Simulation summary

formula	system	functional	remark	result
clean Si(100)-p(2×2) with buckled dimers	one impact of a neutral 35 eV Ar atom, normal impact on a slab at 0 K, aimed 0.1 Å away from the topmost Si, with a top Si atom 0.10 Å off the incident axis and another Si, 1.4 Å deep, 1.82 Å off it, signed depth from the topmost host atom, negative outward	r2SCAN molecular dynamics	one trajectory, not a mean	kinetic energy of the projectile (at 81.6 fs) 0.41 eV; kinetic energy of the projectile (at 162.9 fs) 0.40 eV; kinetic energy of the projectile (at 240 fs) 0.79 eV; kinetic energy of the projectile (at 296.8 fs) 1.11 eV; kinetic energy of the projectile (at 350.8 fs) 1.15 eV
pristine Pt(111)	one impact of a neutral 4 eV Xe atom, target at 0 K, bombarded at 45° to the normal, line of incidence 1.72 and 1.99 Å from two Pt atoms in the top surface plane, depth zero at the highest host atom, negative on the vacuum side	r2SCAN molecular dynamics	one trajectory, not a mean	kinetic energy of the projectile (at 1.3 fs) 4.06 eV; kinetic energy of the projectile (at 27.2 fs) 4.09 eV; kinetic energy of the projectile (at 53.7 fs) 4.11 eV; kinetic energy of the projectile (at 80.2 fs) 4.03 eV; kinetic energy of the projectile (at 107.3 fs) 3.62 eV; kinetic energy of the projectile (at 136.7 fs) 2.33 eV